rSCAN run on Li2PtH6 [Fm-3m] (remark: doubtful: it includes the strain energy of another functional's geometry) finished: enthalpy of formation = -0.4 eV per atom
HSE06+D3 run on C3H3BrO2 [Cmc21] finished: threshold energy for strong absorption (10 per micrometer) = 4.177 eV, reflectance at 589 nm = 7.942 %, refractive index at 589 nm = 1.785, extinction coefficient κ (λ = 589 nm) = 0.000, refractive index at 193 nm = 2.028, extinction coefficient κ (λ = 193 nm) = 0.116
r2SCAN+rVV10 run on GeAs2Te4 [R3m], R3m order with 20% unlike pairs finished: ΔE relative to the R-3m ordered structure (40% unlike pairs) = -7.784 meV/atom
DFT-r2SCAN run on Sn3Bi [I-42d] finished: density of electronic states g(E) within roughly 0.2 eV on either side of the Fermi level = 0.460 states/eV per atom
vdW-DF2 run on MnN2Se2 [P-3m1], +3% (0001) biaxial strain finished: density of electronic states g(E) within roughly 0.2 eV on either side of the Fermi level = 0.196 states/eV per atom, spin polarization P close to the Fermi level = -60.29 %, highest spin magnetic moment among all atomic sites = 2.961 μB
DFT-PBEsol run on NiZn2O4 [Imma], -2.25% (010) biaxial strain finished: average volume per atom = 10 Å3/atom
mBJ run on ordered GeS0.25Se0.75 [Pm], -1% [010] uniaxial strain finished: calculated min. direct gap = 1.239 eV
DFT-r2SCAN run on ordered Cd0.8Hg0.2O [I4/m] finished: calculated energy band gap = 0.0 eV